First-principles data

At the HSE06 hybrid DFT level, ReV [R-3m, #166] (remark: doubtful: it includes the strain energy of another functional's geometry) shows an energy per atom referenced to the Imma structure of 412.0 meV per atom.